First-principles data

amorphous HfO2 on amorphous In2O3, O atom (bonded to 1 H at 0.99 Å and 2 Hf at 2.06 to 2.12 Å; bonded to the added H; 1.7 Å into the amorphous HfO2 from the interface) at an O vacancy with added 2 H (charge +4; 0.3 Å into the amorphous In2O3 from the interface) in a stack | HSE06 ΔSCF (remark: atoms' shifts narrowly missed their lab check; one small model of the interface; includes a wider rearrangement of the stack; atoms move off their sites; the passivant doesn't stay bonded at the defect; includes this model's interface dipole) | core-level shift (CLS) of O 1s from its mean binding energy inside the pristine (defect-free) amorphous In₂O₃: 1.92 eV
a-InGaZnO₄ cooled at a rate of 3 × 10¹² K/s, O atom (neighbours Ga at 1.86 Å (which has 4 O), Ga at 1.98 Å (5 O), In at 2.23 Å (5 O), In at 2.26 Å (5 O); 2.31 Å from the defect) at an O vacancy holding one H (charge +1; as H on metal; the missing O was bonded to 3 In; nearest metals In at 1.9 Å, In at 2.2 Å, In at 2.3 Å, Ga at 2.9 Å and Ga at 3.5 Å) | LAK ΔSCF on r2SCAN geometries (remark: not checked against measurements; a learned potential made the glass; without the cell's charged background, about 0.2 eV higher per unit of positive charge) | EB(O 1s) − ⟨EB(O 1s, defect-free film)⟩: 0.52 eV
amorphous HfO2 on amorphous SiO2, O atom (bonded to 3 Hf at 2.07 to 2.31 Å and 1 Ti at 2.67 Å; bonded to the added Ti; 1.6 Å into the amorphous HfO2 from the interface) at Ti on Hf's site (charge -4; spin moment 2 μB; at the interface) in a stack | r2SCAN ΔSCF on HSE06 geometries (remark: atoms' shifts narrowly missed their lab check; one small model of the interface; the mean of any spin-split line; includes a wider rearrangement of the stack; atoms move off their sites) | ΔBE (O 1s, same atom, with defect minus without): -2.33 eV
monoclinic hafnium oxide, Ta_Hf, charge +1, atom: O with 1 Ta at 1.94 Å and 2 Hf at 2.12 to 2.20 Å, 1.9 Å from the defect | r2SCAN ΔSCF (remark: such values missed their lab check) | O 1s binding energy shift with respect to the corresponding site in the pristine bulk: 0.66 eV | O 1s core-level shift with respect to the site-averaged pristine bulk value: 0.41 eV | initial-state O 1s binding-energy shift with respect to the corresponding site in the pristine crystal: 0.80 eV | screening contribution to the O 1s binding-energy shift with respect to the corresponding site in the pristine crystal: -0.14 eV
alpha-quartz SiO2 (space group P3221), Hf on Si's site next to a vacancy of Si, charge 0, atom: O with 1 Si at 1.60 Å and 1 Hf at 2.05 Å, 1.7 Å from the defect | HSE06 ΔSCF on r2SCAN geometries (remark: such values missed their lab check) | O 1s core-electron binding energy shift (ΔCEBE) relative to the pristine lattice: -1.85 eV
monoclinic ZrO2 (space group P21/c), interstitial N, charge -1, on the O site with 3 Zr at 2.05 to 2.16 Å, atom: O with 1 N at 1.49 Å and 3 Zr at 2.21 to 2.28 Å, 1.5 Å from the defect | r2SCAN ΔSCF (remark: such values missed their lab check) | O 1s binding energy shift with respect to the corresponding site in the pristine bulk: 1.43 eV | O 1s core-level shift with respect to the site-averaged pristine bulk value: 1.20 eV | initial-state O 1s binding-energy shift with respect to the corresponding site in the pristine crystal: 1.54 eV | screening contribution to the O 1s binding-energy shift with respect to the corresponding site in the pristine crystal: -0.11 eV
bare W(110) surface, O atom (bonded to C, and to W of the surface; accepting an H bond from O) of intact adsorbed hexafluoroacetylacetone (enol), coverage 0.88 per nm² | PBEsol ΔSCF on r2SCAN+rVV10 geometries (remark: not checked against measurements) | core-level O 1s binding-energy shift (relative to O bonded to C in gaseous Hhfac, after adding the adsorbate-free surface's work function): -2.68 eV
bare Ru(0001) surface, O atom (bonded to C, and to Ru of the surface) of intact adsorbed tBuCOOH, coverage 0.99 per nm² | RPBE ΔSCF on r2SCAN+rVV10 geometries (remark: not checked against measurements) | core-level O 1s binding-energy shift (relative to O bonded to C in gaseous tBuCOOH, after adding the adsorbate-free surface's work function): -0.77 eV